DFT results

r2SCAN with independent particles and HSE06's gap, at 589 nm predicts that Sb8O11 in Imm2 has a birefringence at 589 nm, if that lies below the direct gap of 0.268 and a refractive index at 589 nm, if that lies below the direct gap of 2.29.
r2SCAN with independent particles and HSE06's gap, at 193 nm gives ScBiKr<sub>2</sub>F<sub>6</sub> in Fm-3m (gap: HSE06, wavelength: 193, thickness: 500) a refractive index at 193 nm, if that lies below the direct gap of 2.02 and a birefringence at 193 nm, if that lies below the direct gap of 0.000.
Measurements on InSe (R3m) find a formation enthalpy of -118 kJ/mol, or -0.6115 eV/atom (rhombohedral, 298 K). rev-vdW-DF2 gives γ-indium monoselenide an energy of formation of -0.5 eV per atom.
DFT (r2SCAN) gives Rh3H8 in Pm-3m a logarithmic mean energy of the phonons that couple in r2SCAN of 41.8 meV, a London penetration depth without defects in r2SCAN of 69 nm, a coherence length without defects in r2SCAN of 17 nm, a spread of the superconducting gap over the Fermi surface in r2SCAN of 43 % and a product of λ and the phonons' mean square energy in r2SCAN of 5261 meV².
DFT (r2SCAN) gives Hg<sub>2</sub>RaLi<sub>3</sub> in P6/mmm a volume of 26 Å³ per atom.
DFT (r2SCAN) predicts that PtSrSb in P-6m2 has a least plasma energy over polarisations of 2.85 eV, a share of sunlight that a flat surface absorbs of 51 %, a plasmonic quality −ε1/ε2 at 633 nm of 0.42, a reflectance at 633 nm of 50 % and a transmittance of daylight through a film 10 nm thick of 59 %.
PBEsol, at 300 K with vibrations predicts that Zr<sub>3</sub>C<sub>2</sub> in R-3c has a volume at 300 K with vibrations by PBEsol of 15.18 Å³ per atom.
DFT (r2SCAN) predicts that Li<sub>2</sub>Na<sub>3</sub>Ge<sub>2</sub>S<sub>5</sub> in P-1 has a calculated band gap of 2.1 eV.
DFT (r2SCAN) predicts that CaZn2Ga2 in I4/mmm has a volume of 19 Å³ per atom.
r2SCAN+rVV10 with independent particles and HSE06's gap, where absorption reaches 1 per μm predicts that calcium metaborate-I (remark: by direct transitions alone, 0.25 eV above the indirect gap) has a photon energy at which absorption reaches 1 per μm of 7.48 eV.
r2SCAN, of the electrons alone, at long wavelengths predicts that VLi<sub>3</sub>S<sub>4</sub> in P-43m has a refractive index of 1.750 and a birefringence of 0.000.
In experiments on K2S2O3 (phase not stated), the density is 2.23 g/cm³ (298 K). r2SCAN+rVV10 gives K<sub>2</sub>S<sub>2</sub>O<sub>3</sub> in Pnma a density of 2.47 g/cm³, an energy above competing phases of 63 meV/atom and a cohesive energy of 4.05 eV/atom.
DFT (r2SCAN) predicts that chalcopyrite zinc silicon arsenide has a density-of-states mass of the electrons of 0.66 mₑ, an electron mass in the lightest direction of 0.31 mₑ, an electron mass in the heaviest direction of 0.49 mₑ, an electrons' distance to the next band at their edge of 0.23 eV, a density-of-states mass of the holes of 0.40 mₑ and a hole mass in the lightest direction of 0.29 mₑ.
DFT (r2SCAN) predicts that Be<sub>2</sub>MgB<sub>2</sub> in P-3m1 has a net moment of 0.0 μB per atom.
phonons alone in PBEsol, at 300 K gives CaPdBi in F-43m a mean free path of electrons at 300 K of 5.2 nm.
r2SCAN+rVV10 predicts that PdGa2Se4 in I4/m has a calculated least direct gap of 1.77 eV.